At the r2SCAN meta-GGA level, O8Si2Sr3V (P-3m1) shows a calculated width of the largest electronic gap close to E_F of 2.150 eV and a calculated HOMO-LUMO energy gap ΔE_HL of 2.150 eV.